Relaxed structures from a DFT study of an O vacancy holding one H in amorphous In-W-Zn oxide (In:W:Zn = 3:1:2)

They can include metastable forms and reference structures, such as a clean host or a free molecule. Learned potentials proposed many of the starting structures, and made any amorphous part.

A periodic cell (HIn30O94W10Zn20, charge -1), relaxed in HSE06:
155
Lattice="12.6361 0 0 0 12.6361 0 0 0 12.6361" pbc="T T T"
O 0.926 11.693 0.023
O 2.963 7.017 0.117
O 0.91 9.097 0.231
O 4.208 11.69 0.248
Zn 11.764 1.014 0.366
O 9.672 5.524 0.38
W 12.364 10.426 0.495
O 10.94 11.796 0.48
O 9.991 1.805 0.613
O 4.675 4.376 0.617
In 4.981 6.713 0.56
In 2.516 0.2 0.651
In 8.869 12.278 1.029
Zn 11.723 5.409 1.091
O 5.947 8.815 1.051
O 11.158 8.998 1.08
O 0.784 1.502 1.231
O 3.689 1.859 1.176
O 6.94 5.979 1.263
O 1.21 5.311 1.402
In 9.146 9.016 1.353
O 6.606 11.992 1.641
O 6.344 2.483 1.684
O 3.257 9.554 1.828
W 4.609 3.141 1.964
In 5.036 10.633 2.006
Zn 7.209 4.228 2.134
Zn 2.34 6.831 2.106
In 1.153 3.365 2.157
O 11.717 3.704 2.334
O 12.63 10.751 2.361
O 4.398 6.813 2.641
O 9.172 10.742 2.583
In 10.045 2.428 2.668
O 11.135 6.355 2.729
O 8.746 0.838 2.769
Zn 11.966 8.069 2.772
O 2.2 12.212 2.756
Zn 0.511 0.516 2.927
In 6.448 7.818 2.88
O 8.512 7.878 2.914
O 3.18 3.804 2.961
O 8.825 4.165 3.053
In 6.782 0.782 3.214
Zn 9.216 6.153 3.321
O 1.246 7.954 3.275
In 1.862 10.047 3.251
O 5.648 4.116 3.474
O 11.368 0.552 3.56
O 4.891 1.619 3.606
O 6.189 9.755 3.691
In 10.881 11.188 3.775
O 1.481 2.017 3.945
O 4.359 11.412 4.001
In 11.466 4.804 4.233
O 11.363 9.229 4.242
Zn 8.031 10.466 4.204
In 3.176 0.632 4.28
In 4.802 5.752 4.438
O 0.806 5.067 4.499
O 6.451 6.89 4.722
O 10.565 2.916 4.776
O 6.932 12.007 4.853
H 1.588 10.48 4.984
Zn 1.04 6.957 5.114
O 7.516 2.135 5.161
In 2.097 3.592 5.2
O 9.709 5.51 5.151
In 5.585 2.841 5.325
Zn 8.771 3.707 5.268
W 5.295 10.454 5.381
O 9.589 10.471 5.401
In 11.416 1.288 5.627
O 3.266 5.266 5.618
O 4.125 9.18 5.645
O 3.642 2.222 5.896
O 11.775 7.485 5.909
W 10.606 8.837 5.997
O 11.979 11.969 5.953
O 6.781 9.64 6.198
Zn 7.147 7.653 6.303
O 2.567 0.099 6.423
In 7.727 0.434 6.449
O 5.702 4.569 6.416
O 9.125 7.943 6.439
O 0.419 2.389 6.55
O 4.834 11.702 6.584
In 1.059 11.326 6.844
O 11.886 4.788 6.921
In 2.546 8.017 6.901
O 9.776 0.822 6.987
Zn 10.067 5.626 7.056
O 5.686 1.358 7.19
O 8.726 4.08 7.348
W 4.014 0.749 7.466
O 11.145 9.699 7.467
In 3.96 4.967 7.614
O 1.897 4.353 7.655
Zn 10.677 11.694 7.657
W 0.232 3.664 7.841
Zn 7.014 4.825 7.883
O 1.949 9.803 7.861
O 7.03 6.855 8.097
O 7.5 11.859 8.081
Zn 7.072 10.005 8.211
Zn 9.474 2.514 8.258
O 3.702 6.901 8.292
O 3.366 2.178 8.54
O 5.352 9.275 8.611
O 11.415 2.682 8.663
O 10.454 6.543 8.73
O 0.04 11.671 8.703
O 3.969 12.374 8.916
O 5.425 4.74 9.134
Zn 8.652 7.287 9.145
O 1.065 2.76 9.539
In 5.36 7.326 9.455
O 0.382 7.78 9.511
O 12.359 4.868 9.585
In 0.821 9.907 9.632
O 9.873 11.67 9.647
O 8.396 1.894 9.72
O 8.096 9.088 9.774
In 4.415 10.536 9.909
In 7.907 12.527 9.971
W 11.753 6.725 10.13
Zn 11.679 12.265 10.241
W 2.911 2.556 10.365
O 8.453 5.893 10.528
W 12.003 3.136 10.645
In 9.84 9.858 10.717
O 2.545 10.167 10.706
O 4.667 2.388 10.847
O 10.618 7.906 10.846
O 6.244 11.285 10.801
O 11.851 1.331 11.027
O 10.348 3.661 10.977
O 2.762 4.233 11.003
In 5.585 4.225 11.133
O 11.892 10.36 11.099
O 4.846 8.768 11.209
O 2.312 1.268 11.359
O 5.942 6.299 11.376
In 8.738 2.452 11.709
In 6.813 9.365 11.718
O 12.373 6.203 11.778
O 7.766 0.567 12.024
O 0.243 3.626 12.07
O 7.443 4.04 12.129
Zn 1.683 5.504 12.154
W 8.156 5.939 12.268
O 8.182 7.777 12.433
In 2.999 9.13 12.43
O 8.616 10.362 12.397
Zn 5.942 12.478 12.44

A periodic cell (HIn30O94W10Zn20, charge +1), relaxed in r2SCAN:
155
Lattice="12.6361 0 0 0 12.6361 0 0 0 12.6361" pbc="T T T"
O 2.965 6.973 0.131
O 0.804 8.866 0.119
O 1.107 11.453 0.05
Zn 11.721 0.846 0.204
O 4.245 11.815 0.164
O 9.692 5.457 0.389
W 12.394 10.331 0.417
O 10.957 11.655 0.379
O 9.987 1.673 0.531
In 4.988 6.763 0.632
In 2.525 0.236 0.677
O 4.552 4.493 0.778
In 8.887 12.266 1.018
O 0.666 1.303 1.14
Zn 11.73 5.341 1.058
O 5.983 8.791 1.094
O 11.171 8.901 1.085
O 6.959 5.968 1.307
O 1.3 5.167 1.386
In 9.171 8.984 1.383
O 3.25 2.186 1.472
O 6.589 11.987 1.619
O 6.127 2.534 1.694
O 3.218 9.604 1.772
In 5.024 10.611 1.931
In 1.146 3.178 1.981
Zn 2.337 6.73 2.119
W 4.495 3.323 2.17
Zn 7.193 4.206 2.161
O 11.742 3.66 2.275
O 12.629 10.667 2.333
In 10.095 2.362 2.602
O 9.261 10.75 2.583
O 8.646 0.893 2.702
O 11.177 6.281 2.711
O 4.383 6.878 2.711
Zn 12.02 7.998 2.684
O 2.221 12.203 2.726
Zn 0.456 0.384 2.885
O 8.844 4.124 3.014
In 6.467 7.78 2.968
O 8.539 7.861 2.974
In 6.699 0.86 3.127
Zn 9.259 6.115 3.269
O 1.24 7.82 3.292
O 11.263 0.571 3.377
O 3.281 4.049 3.443
In 1.856 10.028 3.395
O 5.705 4.244 3.56
O 4.829 1.648 3.671
O 6.362 9.803 3.674
O 1.43 1.978 3.832
In 11.014 11.134 3.771
O 4.463 11.439 3.985
In 11.524 4.739 4.202
O 11.207 9.056 4.218
Zn 8.225 10.408 4.193
In 3.111 0.599 4.276
O 0.864 5.027 4.6
In 4.59 5.889 4.592
O 10.567 2.881 4.758
O 6.409 6.877 4.822
O 7.016 12.018 4.862
O 7.422 2.212 5.093
Zn 8.768 3.71 5.127
O 9.752 5.503 5.117
Zn 1.228 6.891 5.075
H 3.365 9.533 5.065
In 1.971 3.439 5.226
In 5.495 2.931 5.334
W 5.605 10.695 5.29
O 12.285 11.935 5.425
In 11.382 1.171 5.532
O 4.209 9.292 5.534
O 9.647 10.543 5.536
O 3.562 2.235 5.936
O 3.05 6.648 5.867
W 10.811 8.727 6.024
O 12.152 7.544 6.074
Zn 7.295 7.604 6.301
O 6.761 9.566 6.253
O 2.64 0.001 6.416
O 5.225 4.698 6.401
In 7.638 0.622 6.467
O 0.359 2.305 6.502
O 9.296 7.859 6.483
O 4.985 11.774 6.589
In 1.045 11.122 6.673
O 9.723 0.792 6.891
O 11.816 4.738 6.884
Zn 9.981 5.566 7.037
O 5.694 1.435 7.183
O 8.582 4.051 7.263
In 3.464 8.249 7.27
O 1.877 4.286 7.411
O 11.255 9.808 7.398
Zn 9.786 11.401 7.423
W 4.004 0.746 7.469
O 1.883 9.489 7.644
W 0.155 3.597 7.795
Zn 6.913 4.804 7.878
In 3.785 4.919 7.903
O 7.696 11.722 7.936
O 7.019 6.826 8.112
Zn 9.431 2.511 8.176
Zn 6.972 9.909 8.246
O 5.126 9.182 8.48
O 3.414 2.2 8.575
O 11.361 2.618 8.583
O 0.433 11.634 8.629
O 10.42 6.415 8.732
O 3.657 6.791 8.737
O 3.985 12.351 8.912
O 5.459 4.612 9.182
Zn 8.67 7.221 9.189
O 1.077 2.706 9.468
O 12.379 4.771 9.542
O 0.361 7.654 9.508
In 0.846 9.772 9.507
O 9.878 11.577 9.522
O 8.374 1.846 9.631
In 5.469 7.243 9.634
O 8.057 9.042 9.746
Zn 11.735 12.214 9.825
In 7.936 12.469 9.917
In 4.425 10.526 9.978
W 11.727 6.618 10.143
W 2.886 2.507 10.39
O 8.399 5.827 10.545
W 12.019 3.032 10.616
O 2.564 9.985 10.618
In 9.888 9.826 10.715
O 6.29 11.248 10.692
O 10.586 7.833 10.828
O 11.823 1.204 10.864
O 10.366 3.611 10.94
O 4.62 2.319 10.993
O 2.756 4.228 10.952
O 11.944 10.319 10.991
In 5.572 4.145 11.23
O 4.954 8.743 11.192
O 2.238 1.221 11.374
O 5.944 6.21 11.469
In 8.74 2.418 11.648
O 12.358 6.064 11.793
In 6.868 9.365 11.767
O 7.748 0.539 11.967
O 0.269 3.45 12.065
Zn 1.72 5.482 12.147
O 7.437 3.967 12.208
W 8.156 5.899 12.311
O 8.216 7.745 12.444
In 2.869 9.067 12.432
O 8.643 10.35 12.396
Zn 5.957 12.545 12.388

A periodic cell (HIn30O94W10Zn20, charge +1), relaxed in HSE06:
155
Lattice="12.6361 0 0 0 12.6361 0 0 0 12.6361" pbc="T T T"
O 0.805 8.888 0.123
O 1.103 11.467 0.061
Zn 11.725 0.849 0.19
O 2.974 6.988 0.152
O 4.247 11.852 0.208
O 9.674 5.432 0.351
W 12.403 10.344 0.428
O 10.964 11.647 0.378
O 9.995 1.672 0.545
In 4.991 6.713 0.627
In 2.524 0.244 0.715
O 4.48 4.533 0.929
In 8.904 12.251 1.028
O 0.662 1.294 1.15
Zn 11.732 5.311 1.05
O 5.963 8.772 1.082
O 11.193 8.911 1.1
O 6.956 5.907 1.25
O 1.306 5.141 1.392
In 9.2 8.971 1.381
O 3.217 2.208 1.541
O 6.601 11.966 1.627
O 6.085 2.525 1.691
O 3.216 9.624 1.774
In 5.026 10.606 1.926
In 1.139 3.158 1.973
Zn 2.35 6.709 2.134
W 4.486 3.324 2.224
Zn 7.192 4.172 2.16
O 11.746 3.638 2.286
O 0.001 10.676 2.333
In 10.095 2.346 2.613
O 9.286 10.742 2.575
O 8.628 0.898 2.684
O 11.19 6.263 2.693
O 4.408 6.881 2.713
Zn 12.04 7.981 2.7
O 2.222 12.216 2.751
Zn 0.452 0.397 2.906
O 8.518 7.818 2.909
O 8.85 4.1 3.006
In 6.456 7.809 2.963
In 6.689 0.851 3.108
Zn 9.274 6.097 3.261
O 1.261 7.79 3.318
O 11.252 0.553 3.403
In 1.858 10.031 3.411
O 3.328 4.063 3.559
O 5.739 4.214 3.572
O 4.841 1.616 3.695
O 6.376 9.813 3.663
O 1.43 1.986 3.835
In 11.03 11.123 3.777
O 4.476 11.427 3.973
In 11.536 4.722 4.183
O 11.213 9.056 4.22
Zn 8.231 10.448 4.176
In 3.112 0.597 4.293
In 4.621 5.869 4.562
O 0.853 5.015 4.654
O 10.577 2.868 4.752
O 6.415 6.886 4.799
O 7.017 12.022 4.86
O 7.408 2.21 5.134
Zn 8.78 3.696 5.125
O 9.788 5.487 5.101
Zn 1.248 6.875 5.106
H 3.387 9.538 5.054
In 1.968 3.418 5.232
In 5.476 2.902 5.338
W 5.609 10.709 5.275
In 11.361 1.164 5.547
O 4.223 9.289 5.519
O 9.658 10.54 5.518
O 12.276 11.94 5.457
O 3.553 2.206 5.935
O 3.106 6.615 5.94
W 10.811 8.745 6.023
O 12.158 7.587 6.093
O 6.761 9.586 6.234
O 5.232 4.695 6.348
Zn 7.3 7.636 6.27
O 2.642 12.618 6.426
In 7.618 0.618 6.477
O 0.34 2.308 6.513
O 9.312 7.858 6.451
O 4.986 11.769 6.556
In 1.038 11.151 6.703
O 9.701 0.794 6.89
O 11.84 4.744 6.92
Zn 9.997 5.564 7.028
O 5.666 1.413 7.208
O 8.58 4.072 7.254
In 3.479 8.334 7.278
O 1.883 4.261 7.432
O 11.212 9.82 7.402
Zn 9.781 11.41 7.422
W 3.986 0.734 7.494
In 3.736 5.116 7.74
O 1.87 9.512 7.651
W 0.16 3.589 7.802
Zn 6.886 4.861 7.761
O 7.701 11.729 7.943
O 7.014 6.872 8.09
Zn 9.407 2.534 8.202
Zn 6.981 9.909 8.242
O 5.133 9.211 8.475
O 3.34 2.11 8.583
O 11.355 2.628 8.577
O 10.423 6.418 8.74
O 3.63 6.883 8.744
O 0.434 11.618 8.656
O 4.019 12.29 8.885
O 5.412 4.71 9.051
Zn 8.664 7.223 9.19
O 1.051 2.708 9.479
O 0.345 7.67 9.507
In 0.874 9.779 9.537
O 9.869 11.572 9.547
O 8.341 1.835 9.643
O 12.364 4.767 9.554
In 5.463 7.242 9.619
O 8.075 9.053 9.752
Zn 11.729 12.203 9.844
In 7.94 12.456 9.923
In 4.452 10.508 9.998
W 11.726 6.629 10.136
W 2.859 2.554 10.391
O 8.343 5.823 10.532
W 11.988 3.042 10.608
O 2.597 9.962 10.64
In 9.899 9.823 10.722
O 6.299 11.247 10.72
O 10.589 7.83 10.825
O 11.812 1.216 10.852
O 4.62 2.412 10.894
O 10.329 3.59 10.899
In 5.717 4.134 10.997
O 2.683 4.24 10.956
O 11.95 10.313 11.005
O 5.004 8.726 11.165
O 2.278 1.301 11.433
O 5.896 6.167 11.444
In 8.751 2.382 11.659
O 12.36 6.079 11.775
In 6.89 9.344 11.77
O 7.786 0.504 11.976
O 0.18 3.452 12.078
O 7.44 3.931 12.138
Zn 1.717 5.518 12.161
W 8.143 5.884 12.299
O 8.213 7.715 12.445
O 8.658 10.314 12.406
Zn 5.981 12.523 12.405
In 2.865 9.063 12.458

A periodic cell (HIn30O94W10Zn20, charge +1), relaxed in r2SCAN:
155
Lattice="12.6361 0 0 0 12.6361 0 0 0 12.6361" pbc="T T T"
O 0.963 11.557 0.026
O 2.972 6.926 0.107
O 4.225 11.711 0.122
Zn 11.762 0.939 0.328
O 9.736 5.512 0.386
W 12.285 10.376 0.405
O 10.955 11.711 0.543
In 2.509 0.165 0.634
O 9.966 1.681 0.591
O 4.636 4.394 0.629
In 5.01 6.695 0.599
O 1.016 9.085 0.7
O 6.07 8.794 1.024
In 8.844 12.282 1.047
Zn 11.721 5.357 1.127
O 11.204 8.919 1.143
O 0.761 1.366 1.246
O 3.562 1.897 1.246
O 6.984 5.969 1.284
In 9.168 9.007 1.349
O 1.204 5.268 1.424
O 6.616 12.014 1.571
O 6.279 2.479 1.67
O 3.474 9.439 1.728
In 5.138 10.608 1.923
W 4.565 3.17 1.992
In 1.14 3.26 2.115
Zn 7.22 4.194 2.124
Zn 2.361 6.726 2.124
O 11.718 3.66 2.329
O 12.539 10.786 2.447
O 9.19 10.723 2.604
In 10.053 2.369 2.659
O 4.413 6.817 2.661
O 8.664 0.851 2.77
O 11.171 6.307 2.77
Zn 12.006 8.003 2.82
In 1.785 9.911 2.754
O 2.2 12.059 2.766
Zn 0.456 0.344 2.948
In 6.522 7.804 2.883
O 8.584 7.865 2.932
O 3.153 3.853 3.044
O 8.832 4.154 3.058
In 6.709 0.783 3.183
Zn 9.237 6.129 3.315
O 11.253 0.591 3.42
O 1.324 7.91 3.369
O 5.645 4.142 3.477
O 4.84 1.639 3.626
O 6.289 9.769 3.665
In 10.926 11.143 3.808
O 1.469 1.968 3.95
O 4.461 11.471 3.916
In 3.135 0.597 4.254
In 11.472 4.743 4.258
O 11.283 9.083 4.349
Zn 8.125 10.494 4.263
O 0.809 5.045 4.527
In 4.837 5.799 4.488
O 6.543 6.873 4.731
O 10.537 2.885 4.794
O 6.935 12.009 4.838
O 7.496 2.178 5.116
In 2.179 3.623 5.131
Zn 1.425 6.775 5.124
Zn 8.759 3.727 5.211
O 9.723 5.53 5.172
In 5.581 2.878 5.31
W 5.36 10.523 5.292
O 12.384 11.952 5.388
In 11.341 1.155 5.522
O 4.121 9.236 5.517
O 9.633 10.669 5.534
O 3.157 5.539 5.6
O 3.659 2.285 5.943
W 10.765 8.762 6.124
O 6.764 9.616 6.206
O 11.885 7.426 6.273
Zn 7.249 7.658 6.284
H 1.857 7.843 6.256
O 2.635 0.082 6.381
In 7.658 0.512 6.413
O 5.578 4.631 6.408
O 9.182 8.02 6.511
O 4.899 11.726 6.56
O 0.337 2.017 6.681
O 9.745 0.776 6.937
O 11.78 4.461 6.897
In 0.921 11.594 6.968
Zn 10.084 5.532 7.061
O 5.747 1.372 7.223
O 8.643 4.062 7.319
In 3.234 8.545 7.32
O 1.85 4.157 7.445
W 4.042 0.763 7.457
O 11.21 9.873 7.51
Zn 9.761 11.39 7.468
In 3.847 4.951 7.622
W 0.212 3.401 7.825
O 1.878 9.998 7.831
Zn 6.954 4.843 7.863
O 7.71 11.703 7.966
O 6.992 6.888 8.095
Zn 9.442 2.528 8.194
Zn 6.888 9.928 8.193
O 3.643 6.851 8.43
O 5.025 9.27 8.479
O 3.399 2.192 8.553
O 10.423 6.473 8.682
O 11.357 2.425 8.76
O 0.212 11.916 8.858
O 3.97 12.372 8.907
O 5.388 4.764 9.144
Zn 8.649 7.251 9.139
O 0.314 7.828 9.43
Zn 11.42 0.319 9.498
O 1.07 2.727 9.548
O 12.313 4.773 9.527
In 5.37 7.223 9.538
In 0.719 10.009 9.598
O 9.884 11.695 9.597
O 8.416 1.851 9.671
O 8.032 9.086 9.712
In 7.884 12.496 9.931
In 4.359 10.578 10.018
W 11.739 6.717 10.071
W 2.928 2.513 10.386
O 8.444 5.852 10.514
In 9.847 9.872 10.643
W 11.999 3.201 10.716
O 2.478 10.021 10.675
O 6.26 11.255 10.701
O 10.542 7.859 10.771
O 4.687 2.327 10.899
O 2.774 4.202 11.01
O 11.843 1.374 11.055
O 10.332 3.696 11.055
In 5.59 4.189 11.156
O 4.894 8.744 11.151
O 11.913 10.07 11.199
O 2.293 1.218 11.365
O 5.969 6.265 11.415
In 8.735 2.418 11.69
O 12.43 6.204 11.697
In 6.863 9.346 11.7
O 7.723 0.556 11.977
O 0.269 3.617 12.163
O 7.453 4.009 12.165
Zn 1.677 5.449 12.164
W 8.199 5.916 12.276
O 8.244 7.759 12.404
In 2.935 8.998 12.385
O 8.662 10.372 12.361
Zn 5.92 12.547 12.374

A periodic cell (HIn30O94W10Zn20, charge +1), relaxed in HSE06:
155
Lattice="12.6361 0 0 0 12.6361 0 0 0 12.6361" pbc="T T T"
O 0.948 11.605 0.031
O 3.015 6.952 0.146
O 4.22 11.717 0.173
Zn 11.768 1 0.322
O 9.758 5.452 0.321
W 12.292 10.414 0.407
O 10.961 11.735 0.539
O 9.966 1.731 0.602
In 5.043 6.675 0.613
In 2.513 0.171 0.665
O 4.649 4.37 0.652
O 1.039 9.146 0.691
O 6.071 8.773 1.031
O 11.23 8.943 1.134
In 8.854 12.259 1.056
Zn 11.699 5.168 1.196
O 7.011 5.92 1.247
O 0.778 1.408 1.254
O 3.582 1.892 1.268
In 9.199 8.981 1.346
O 1.219 5.23 1.415
O 6.621 11.992 1.597
O 6.284 2.467 1.687
O 3.479 9.444 1.752
In 5.142 10.598 1.945
W 4.581 3.158 2.005
Zn 7.233 4.178 2.145
Zn 2.376 6.715 2.126
In 1.187 3.259 2.183
O 11.76 3.575 2.438
O 12.549 10.812 2.437
O 9.205 10.705 2.583
In 10.053 2.335 2.695
O 4.451 6.801 2.663
In 1.773 9.909 2.736
O 8.66 0.831 2.76
O 11.19 6.246 2.768
Zn 12.003 7.96 2.797
O 2.202 12.058 2.785
In 6.526 7.816 2.897
O 8.579 7.82 2.888
Zn 0.464 0.371 2.957
O 3.18 3.842 3.061
O 8.852 4.117 3.059
In 6.713 0.769 3.193
Zn 9.264 6.105 3.326
O 1.326 7.907 3.348
O 11.259 0.576 3.454
O 5.653 4.127 3.488
O 4.854 1.628 3.64
O 6.295 9.768 3.673
In 10.936 11.138 3.787
O 4.478 11.469 3.922
O 1.515 1.96 3.971
Zn 8.13 10.51 4.237
In 3.157 0.584 4.263
In 11.482 4.7 4.307
O 11.276 9.086 4.298
O 0.817 5.016 4.545
In 4.844 5.784 4.48
O 6.529 6.874 4.727
O 10.528 2.848 4.832
O 6.943 12.006 4.847
O 7.471 2.156 5.146
Zn 1.397 6.779 5.12
In 2.197 3.615 5.16
Zn 8.761 3.692 5.23
O 9.735 5.491 5.171
In 5.574 2.873 5.32
W 5.369 10.533 5.302
O 12.375 11.947 5.434
O 4.129 9.264 5.534
O 9.646 10.656 5.488
In 11.322 1.127 5.559
O 3.167 5.535 5.589
O 3.672 2.29 5.964
W 10.75 8.78 6.074
O 11.903 7.48 6.215
O 6.758 9.621 6.207
Zn 7.241 7.661 6.278
H 1.876 7.855 6.255
O 2.656 0.082 6.389
In 7.63 0.498 6.439
O 5.566 4.627 6.404
O 9.185 8.011 6.414
O 4.918 11.738 6.547
O 0.339 2.037 6.675
O 9.714 0.749 6.936
O 11.808 4.475 6.89
In 0.946 11.604 6.977
Zn 10.067 5.501 7.065
O 5.728 1.367 7.267
O 8.624 4.051 7.334
In 3.23 8.567 7.32
W 4.034 0.764 7.488
O 1.856 4.152 7.47
O 11.146 9.872 7.473
Zn 9.759 11.384 7.458
In 3.838 4.994 7.601
W 0.209 3.402 7.821
Zn 6.934 4.854 7.859
O 1.925 10.044 7.851
O 7.721 11.685 7.978
O 6.984 6.901 8.099
Zn 9.405 2.522 8.242
Zn 6.893 9.912 8.199
O 3.643 6.877 8.421
O 5.031 9.262 8.486
O 3.312 2.123 8.576
O 10.412 6.519 8.627
O 11.348 2.439 8.714
O 0.215 11.913 8.857
O 4.007 12.336 8.896
O 5.351 4.78 9.135
Zn 8.649 7.261 9.14
O 0.248 7.971 9.2
O 12.243 4.807 9.498
In 5.362 7.221 9.537
Zn 11.443 0.301 9.561
O 1.009 2.78 9.579
In 0.771 10.054 9.623
O 9.891 11.69 9.636
O 8.357 1.803 9.683
O 8.049 9.091 9.733
W 11.79 6.821 9.947
In 7.892 12.452 9.946
In 4.387 10.555 10.017
W 2.862 2.529 10.405
O 8.415 5.865 10.507
W 11.876 3.281 10.672
O 10.588 7.872 10.742
In 9.867 9.868 10.656
O 2.517 10.018 10.701
O 6.268 11.239 10.729
O 10.172 3.665 10.838
O 4.627 2.383 10.864
O 11.822 1.454 11.052
O 2.675 4.175 11.077
In 5.594 4.191 11.133
O 4.925 8.739 11.149
O 11.936 10.093 11.21
O 2.265 1.242 11.393
O 5.942 6.251 11.409
O 0.078 6.409 11.43
In 8.701 2.376 11.699
In 6.887 9.312 11.711
O 7.752 0.505 12.001
O 7.447 3.99 12.116
O 12.518 3.829 12.205
Zn 1.691 5.533 12.168
W 8.213 5.884 12.262
O 8.265 7.719 12.417
In 2.968 9.008 12.412
O 8.678 10.33 12.367
Zn 5.937 12.501 12.401

A periodic cell (HIn30O94W10Zn20, charge +1), relaxed in r2SCAN:
155
Lattice="12.6361 0 0 0 12.6361 0 0 0 12.6361" pbc="T T T"
Zn 11.723 0.864 0.148
O 2.982 7.019 0.111
O 1.101 11.483 0.062
O 0.82 8.895 0.216
O 4.242 11.801 0.191
O 9.716 5.482 0.349
W 12.391 10.361 0.44
O 10.951 11.69 0.427
O 10.001 1.703 0.496
In 5.011 6.771 0.573
In 2.54 0.255 0.659
O 4.579 4.487 0.738
Zn 11.756 5.355 1.018
O 5.98 8.813 1.044
In 8.85 12.276 0.975
O 0.669 1.335 1.101
O 11.147 8.956 1.097
O 6.974 5.978 1.249
O 1.33 5.193 1.362
In 9.131 8.986 1.35
O 3.259 2.194 1.451
O 6.612 12.022 1.564
O 6.155 2.531 1.662
O 3.239 9.618 1.874
In 5.054 10.644 1.942
In 1.18 3.205 1.976
W 4.532 3.319 2.141
Zn 7.208 4.214 2.098
Zn 2.367 6.77 2.104
O 11.762 3.672 2.24
O 12.623 10.73 2.36
In 10.097 2.395 2.558
O 9.13 10.735 2.56
O 8.697 0.891 2.683
O 11.205 6.309 2.666
O 4.401 6.865 2.659
Zn 12.047 8.028 2.652
O 2.217 12.205 2.73
Zn 0.452 0.387 2.784
In 6.445 7.796 2.94
O 8.515 7.845 2.928
O 8.855 4.152 2.963
In 6.736 0.826 3.145
Zn 9.272 6.128 3.214
O 1.27 7.883 3.287
O 3.302 4.045 3.416
O 11.319 0.544 3.488
O 5.729 4.258 3.516
In 1.901 10.045 3.51
O 4.86 1.687 3.625
O 6.282 9.805 3.641
In 10.888 11.13 3.633
O 1.439 1.977 3.809
O 4.472 11.515 3.961
In 3.154 0.64 4.236
In 11.534 4.772 4.158
O 11.217 9.098 4.167
Zn 8.135 10.492 4.268
O 0.877 5.03 4.543
In 4.599 5.869 4.549
O 10.551 2.93 4.695
O 6.39 6.9 4.804
O 6.985 12.047 4.809
H 0.373 12.297 4.93
Zn 1.23 6.893 5.034
O 7.455 2.236 5.07
Zn 8.76 3.755 5.09
O 9.766 5.538 5.076
In 1.99 3.45 5.198
In 5.524 2.93 5.306
W 5.43 10.555 5.289
O 4.197 9.292 5.53
O 9.716 10.631 5.478
In 11.3 1.268 5.577
O 12.37 12.038 5.613
O 3.044 6.627 5.769
O 3.585 2.236 5.91
O 12.183 7.596 6.029
W 10.834 8.774 5.976
O 6.883 9.633 6.146
Zn 7.314 7.641 6.252
O 2.648 0.023 6.402
In 7.614 0.578 6.404
O 0.345 2.351 6.45
O 5.252 4.688 6.377
O 9.32 7.908 6.424
O 4.977 11.741 6.6
In 1.271 10.932 6.665
O 9.704 0.809 6.886
O 11.853 4.794 6.853
Zn 10.008 5.597 6.998
O 5.716 1.433 7.151
O 8.629 4.079 7.224
In 3.526 8.143 7.186
W 4.039 0.712 7.44
O 1.908 4.285 7.37
O 11.254 9.849 7.358
Zn 9.785 11.408 7.42
W 0.175 3.637 7.764
Zn 6.955 4.808 7.839
O 2.068 9.417 7.816
In 3.853 4.764 7.934
O 7.734 11.718 7.917
O 7.063 6.826 8.06
Zn 9.429 2.536 8.157
Zn 7.013 9.899 8.155
O 5.185 9.146 8.409
O 11.378 2.634 8.526
O 3.468 2.218 8.562
O 0.5 11.542 8.588
O 10.453 6.446 8.697
O 3.749 6.69 8.655
O 3.985 12.357 8.912
O 5.547 4.513 9.165
Zn 8.696 7.237 9.151
O 1.096 2.712 9.427
O 12.401 4.78 9.505
O 0.387 7.661 9.508
O 9.921 11.594 9.505
O 8.384 1.849 9.6
In 5.515 7.23 9.584
In 0.91 9.757 9.586
O 8.097 9.061 9.692
Zn 11.8 12.202 9.744
In 4.433 10.469 9.892
In 7.949 12.468 9.889
W 11.745 6.623 10.122
W 2.915 2.493 10.369
O 8.424 5.833 10.501
W 12.05 3.02 10.57
In 9.912 9.833 10.683
O 2.606 10.041 10.71
O 6.273 11.261 10.659
O 11.851 1.187 10.81
O 10.612 7.838 10.819
O 10.395 3.606 10.882
O 2.783 4.222 10.915
O 4.628 2.294 11.022
O 11.961 10.323 11.027
O 4.993 8.718 11.12
In 5.604 4.118 11.224
O 2.239 1.204 11.335
O 5.963 6.189 11.418
In 8.763 2.425 11.603
In 6.875 9.385 11.715
O 12.386 6.062 11.769
O 7.75 0.552 11.923
O 0.286 3.449 12.022
Zn 1.763 5.497 12.124
O 7.475 3.97 12.187
W 8.176 5.91 12.267
O 8.654 10.363 12.348
Zn 5.944 12.541 12.34
O 8.221 7.758 12.39
In 2.889 9.134 12.52
